Simulation summary

crystal & symmetry & method & result \\
\hline
tetragonal W₅Sb₄ & I4/m, #87 & r2SCAN & electronic density of states N(E_F) with SO coupling 0.57 per eV per atom \\
CrNb2Te6 & C2/m & r2SCAN+rVV10 & electronic density of states N(E_F) with SO coupling 0.44 per eV per atom \\
monoclinic CoPt₃ & C2/m, #12 & r2SCAN & electronic density of states N(E_F) with SO coupling 0.94 per eV per atom; cohesion energy calculated with SO coupling 5.09 eV atom⁻¹ \\
tetragonal Ta₅Nb₂ & I4/mmm, #139 & r2SCAN & electronic density of states N(E_F) with SO coupling 1.31 per eV per atom; cohesion energy calculated with SO coupling 7.19 eV atom⁻¹ \\